Simulation summary

With r2SCAN on r2SCAN+rVV10 geometries, we obtain for one NH3 molecule in amorphous SiO2 of low density (remark: not checked against measurements; the glass is a bond-switching model) a solution energy at the lowest site (from the free gas, negative if bound, median over 5 cells) of -0.55 eV.